DFT results

When the second transition state in the aqueous cleavage of the Ge-Ge bond of Ge(GeH3)F2-GeH3 (a cluster model of germanium) by water (3 further explicit waters, in pure water, direct path with no adduct; at this point: H transfer) is calculated with ωB97M-V/SMD//B3LYP-D4, the intrinsic atomic orbital partial charge on the central germanium atom is 1.44 e and the partial charge on the leaving germanium from intrinsic atomic orbital analysis is -0.19 e.

When the TS3 structure on the Ge–Sn cleavage pathway of Ge(OH)$_3$-SnH$_3$ (a molecular model of GeSn) reacting with HF in water (3 further explicit waters, etchant at 1 mol/L, associative path; at this point: H transfer) is calculated with ωB97M-V/SMD//B3LYP-D4, the intrinsic atomic orbital partial charge on the central germanium atom is 1.85 e and the partial charge on the leaving tin from intrinsic atomic orbital analysis is 0.15 e.

We ran ωB97M-V/SMD//B3LYP-D4 on the third transition state in the aqueous cleavage of the Ge-Si bond of Ge(OH)2F-SiH3 (a cluster model of SiGe) by F⁻ (3 further explicit waters, etchant at 1 mol/L, associative path; at this point: H transfer) and found that its intrinsic atomic orbital partial charge on the central germanium atom is 1.88 e and its partial charge on the leaving silicon from intrinsic atomic orbital analysis is -0.13 e.

We ran ωB97M-V/SMD//B3LYP-D4 on the second intermediate in the aqueous cleavage of the Ge-Ge bond of GeH2(GeH3)-GeH3 (a cluster model of germanium) by F⁻ with NH4⁺ (3 further explicit waters, etchant at 1 mol/L, its parts already together, direct path with no adduct; at this point: with the bond broken and a new group on the center) and found that its intrinsic atomic orbital partial charge on the central germanium atom is 0.70 e and its partial charge on the leaving germanium from intrinsic atomic orbital analysis is -0.41 e.

When the third transition state in the aqueous cleavage of the Ge-Si bond of Ge(SiH3)(OH)2-SiH3 (a cluster model of SiGe) by F⁻ with NH4⁺ (3 further explicit waters, etchant at 1 mol/L, its parts already together, associative path; at this point: 2 H transfers) is calculated with ωB97M-V/SMD//B3LYP-D4, the intrinsic atomic orbital partial charge on the central germanium atom is 1.37 e and the partial charge on the leaving silicon from intrinsic atomic orbital analysis is 0.03 e.

When the third intermediate in the aqueous oxidation of the Ge-Si bond of Ge(OH)2F-SiH3 (a cluster model of SiGe) by HO2⁻ (3 further explicit waters, etchant at 1 mol/L, multistep oxidation; at this point: with the bond broken and nothing in its place) is calculated with ωB97M-V/SMD//B3LYP-D4, the intrinsic atomic orbital partial charge on the central germanium atom is 0.84 e and the partial charge on the leaving silicon from intrinsic atomic orbital analysis is 1.01 e.

When the intermediate in the aqueous cleavage of the Ge-H bond of GeH(GeH3)2-H (a cluster model of germanium) by OH⁻ (no further explicit waters, etchant at 1 mol/L, direct path with no adduct; at this point: with the bond broken and a new group on the center) is calculated with ωB97M-V/SMD//B3LYP-D4, the intrinsic atomic orbital partial charge on the central germanium atom is 0.58 e, the partial charge on the leaving hydrogen from intrinsic atomic orbital analysis is -0.74 e and the new-bond Ge–O Wiberg index is 0.78.

When the second intermediate in the aqueous cleavage of the Ge-Ge bond of GeH2(GeH3)-GeH3 (a cluster model of germanium) by HF2⁻ with NH4⁺ (3 further explicit waters, etchant at 1 mol/L, its parts already together, direct path with no adduct; at this point: with the bond broken and a new group on the center) is calculated with ωB97M-V/SMD//B3LYP-D4, the intrinsic atomic orbital partial charge on the central germanium atom is 0.72 e and the partial charge on the leaving germanium from intrinsic atomic orbital analysis is -0.32 e.

When the third intermediate in the aqueous cleavage of the Ge-Ge bond of GeHF2-GeH3 (a cluster model of germanium) by F⁻ (3 further explicit waters, etchant at 1 mol/L, associative path; at this point: with the bond broken and a new group on the center) is calculated with ωB97M-V/SMD//B3LYP-D4, the intrinsic atomic orbital partial charge on the central germanium atom is 1.62 e, the partial charge on the leaving germanium from intrinsic atomic orbital analysis is -0.36 e and the new-bond Ge–O Wiberg index is 0.43.

We ran ωB97M-V/SMD//B3LYP-D4 on the fourth transition state in the aqueous oxidation of the Ge-Sn bond of GeF3-SnH3 (a cluster model of GeSn) by H2O2 (3 further explicit waters, etchant at 1 mol/L, multistep oxidation; at this point: Sn-O forms and Sn-O breaks) and found that its intrinsic atomic orbital partial charge on the central germanium atom is 1.00 e and its partial charge on the leaving tin from intrinsic atomic orbital analysis is 1.08 e.

When the fourth transition state in the aqueous cleavage of the Ge-Sn bond of Ge(OH)3-SnH3 (a cluster model of GeSn) by HF2⁻ (3 further explicit waters, etchant at 1 mol/L, associative path; at this point: 2 H transfers) is calculated with ωB97M-V/SMD//B3LYP-D4, the intrinsic atomic orbital partial charge on the central germanium atom is 1.80 e and the partial charge on the leaving tin from intrinsic atomic orbital analysis is 0.13 e.

When the second transition state in the aqueous cleavage of the Ge-Si bond of GeH(GeH3)(SiH3)-SiH3 (a cluster model of SiGe) by OH⁻ (3 further explicit waters, etchant at 1 mol/L, direct path with no adduct; at this point: H transfer) is calculated with ωB97M-V/SMD//B3LYP-D4, the intrinsic atomic orbital partial charge on the central germanium atom is 0.51 e and the partial charge on the leaving silicon from intrinsic atomic orbital analysis is 0.03 e.